{"formula": "4H-CdBr2(0001) [4H polytype]/hexagonal MnTe(0001) interface, fit 2", "xc": "r2SCAN+rVV10", "separation work [J/m^2]": 0.144, "shortest interatomic distance across the interface [angstrom]": 4.11, "interface dipole [eV]": 0.00242}
{"formula": "β-Ga2O3/β-(Al0.125Ga0.875)2O3 heterojunction, coherently strained to (010)-oriented β-AlGaO3", "xc": "a dielectric-dependent hybrid+SOC", "conduction band offset E_c(second layer) − E_c(first layer) [eV]": 0.248, "calculated band gap E_g of the first layer [eV]": 5.23, "calculated band gap E_g of the second layer [eV]": 5.47}
{"formula": "tetragonal MoSi2(001)/tetragonal BaNb4O6(001) interface", "xc": "r2SCAN+rVV10", "separation work [J/m^2]": 1.45, "shortest interatomic distance across the interface [angstrom]": 2.57, "Φ(film) − Φ(substrate) [eV]": 1.46}
{"formula": "M-LiTa3O8(010)/tetragonal Sr4As2O(001)", "xc": "r2SCAN+rVV10 with HSE06 band edges", "valence band offset E_v(film) − E_v(substrate) [eV]": -3.62, "conduction band offset E_c(film) − E_c(substrate) [eV]": -0.463}